{"compound": "Au_5 on bare Si(100)-p(2×2) with tilted (buckled) dimers", "system": "most favorable adsorption geometry found, cluster unreacted with the surface", "method": "r2SCAN+rVV10", "remark": "this method missed its lab check; rests on an intact structure that is metastable against reacting with the surface", "reaction energy for dissociation into adsorbed fragments of 3 and 2 atoms [eV]": 0.23}
{"compound": "monolayer WSe2 with an adsorbed Ir_5 cluster", "system": "most favorable adsorption geometry found, cluster unreacted with the surface", "method": "r2SCAN+rVV10", "remark": "this method missed its lab check; rests on an intact structure that is metastable against reacting with the surface", "reaction energy for dissociation into adsorbed fragments of 3 and 2 atoms [eV]": 4.48}
{"compound": "monolayer WS2 with an adsorbed Ta_5 cluster", "system": "most favorable adsorption geometry found, cluster unreacted with the surface", "method": "GGA-PBEsol", "remark": "the same calculation in r2SCAN+rVV10 missed its lab check; a much lower form may have been missed; rests on an intact structure that is metastable against reacting with the surface", "reaction energy for dissociation into adsorbed fragments of 3 and 2 atoms [eV]": 5.47}